DFT results

When near-interface V_Ga, fully strained (pseudomorphic) In0.5Ga0.5As on InP(001) (5.2-Å depth into In0.5Ga0.5As relative to interface 1, bonded to 4 As atoms) is calculated with TASK (remark: one site in one model; shallow levels aren't counted; the defect moves or rebonds away from this site), the charge state with minimum formation energy at the In0.5Ga0.5As VBM is 1 e and the most stable defect charge when the Fermi energy is at the bottom of the In0.5Ga0.5As conduction band is -3 e.
We ran HSE06 on an O vacancy with added F near the Al2O3/As-terminated In0.5Ga0.5As(001) interface (a-Al2O3 region, 1.8 Å from interface 1 (top face of As-terminated In0.5Ga0.5As(001) facing Al2O3)) (remark: one site in one model; shallow levels aren't counted) and found that its charge state with minimum formation energy at the In0.5Ga0.5As VBM is 1 e and its most stable defect charge when the Fermi energy is at the bottom of the In0.5Ga0.5As conduction band is -1 e.